Q: What does r²SCAN give for LiAl2H7 (space group C2/c, No. 15)?
A: The bulk modulus B is 40 GPa.

Task: estimate the r²SCAN+rVV10 result for PtHfTeSe6 (space group P21/m, No. 11).
Answer: atomic volume 25.0 Å³ per atom

Q: What does r²SCAN give for the (210) surface of TaO2 (tantalum(IV) oxide) (space group Fm-3m, No. 225)?
A: The IP is 4.11 eV.

Task: estimate the r²SCAN+rVV10 result for AuSnBO4 (space group P1, No. 1).
Answer: ρ_calc 7.75 g cm⁻³, E_compound − E_competing phases 88 meV/atom, E_coh 5.26 eV atom⁻¹ and total DOS at the Fermi energy 0.06 per eV per atom